DFT results

compound  space group  system  theory  remark  result
hexagonal CdSe  P63mc, #186  Cu interstitial at the (0001) I2 stacking fault, +1 charge state, referenced to its preferred bulk site on the energetically favored side of the polar fault  r2SCAN (VASP)  not checked against measurements; uncertain by about 0.01 eV from the potential step across the fault  E_site (0.5 Å from the fault midplane toward the anion face, neighbors: 3 Se) 0.022 eV; E_site (1.1 Å from the fault midplane toward the cation face, neighbors: 3 Se + 1 Cd) 0.531 eV; E_site (1.3 Å from the fault midplane toward the anion face, neighbors: 4 Se) 0.037 eV; E_site (1.6 Å from the fault midplane toward the anion face, neighbors: 3 Se) 0.001 eV; site energy at 1.9 Å from the fault center toward the cation face, next to 3 Se 0.022 eV; site energy at 2.2 Å from the fault center toward the cation face, next to 4 Se 0.057 eV
hexagonal Ru  P63/mmc, #194  Co impurity on the (0001) surface, non-reconstructed (01-19) stepped surface, terraces of average width 10.5 Å bounded alternately by A and B steps, for the densely packed B step with triangular microfacets, Co line density 1/(8.1 Å) along the step, taking Co substituted for Ru in the topmost layer at mid-terrace as zero  RPBE on rescaled PBEsol geometries  not checked against measurements  site energy for substitution of a step-edge Ru atom -0.12 eV; E_site (solute replacing top-layer Ru at the step foot) 0.21 eV; energy of the adatom site at the step, with the extra Ru atom at its bulk chemical potential 0.23 eV; relative energy of the adatom-on-terrace configuration (additional Ru atom taken at the bulk energy per atom) 0.82 eV
Si  Fd-3m  interstitial Au at the extrinsic stacking fault on (111), charge +1, relative to its lowest site in the bulk  r2SCAN (VASP)  not checked against measurements  relative energy of the site adjacent to 4 silicon atoms at a distance of 12.9 Å from the middle of the fault 0.175 eV; relative energy of the site adjacent to 10 silicon atoms at a distance of 15.4 Å from the middle of the fault 0.176 eV
cubic Al3Sc  Pm-3m, #221  Mo substituting for Al at the (111) coherent twin boundary, twinned by reflection, its bulk site taken as zero  PBEsol on rescaled r2SCAN geometries (VASP)  not checked against measurements  segregation energy at a site with 8 aluminum and 4 scandium neighbours, 0.0 Å from the fault centre -0.106 eV; segregation energy at a site with 8 aluminum and 4 scandium neighbours, 2.3 Å from the fault centre -0.037 eV